formula  space group  case  functional  remark  result
interstitial H in amorphous Ga-Sn oxide (Ga:Sn = 1:1)  -  mean over sites  DD-PBE0  a learned potential made the glass; not checked against measurements; in r2SCAN it would probably ionise first at some sites  lowest E<sub>m</sub> for one H jump from metal to metal, charge -1 1.19 eV
bare Ge(100) with asymmetric dimers in a p(2×2) arrangement  -  reaction ZrCl4 → ZrCl3* + Cl* (dissociative adsorption), 1.28 nm² cell  r²SCAN+rVV10  not checked against measurements  binding energy before reaction (negative if bound) -1.18 eV; E(product) − E(separated reactants) -1.01 eV; energy change from the separated reactants to the product, at the best site located -1.14 eV
elementary step NiCl<sub>2</sub>* → NiCl* + Cl* on the Si termination of NiSi<sub>2</sub>(111) at 6.1 nm⁻² I precoverage  -  1.15 nm² cell  harmonic transition-state theory on rev-vdW-DF2  this method missed its lab check on clean surfaces' barriers; any barrier to entering the layer is left out; further bonds break past the saddle  log10 of the reactive sticking probability at 300 °C, assuming no blocking by the layer 0.0
Al<sub>3</sub>Os<sub>2</sub>  #139  free-standing [100] nanowire (d = 1.34 nm), 32 atoms per repeat, as Al19Os13  r²SCAN  magnetic here, unlike the bulk, perhaps spuriously; functionals differ widely on its moments; its moments gain little, and may vanish with more k-points  maximum magnetic moment per atomic site 0.42 μ_B; lowest signed atom-resolved magnetic moment (positive along the largest moment) -0.20 μ_B; summed site magnetic moments Σm_i per 32-atom cell 0.82 μ_B